Calculated properties

When Ti4ZnInN2 (space group P-6m2) is calculated with HSE06, the atomic volume is 13.6 A^3/atom.
When BaLaFeO4 (space group I4mm) is calculated with PBEsol+DMFT, the maximum dynamically screened moment of a d shell in the paramagnetic state is 4.632 μB and the max. d-shell μ_inst is 4.665 μB.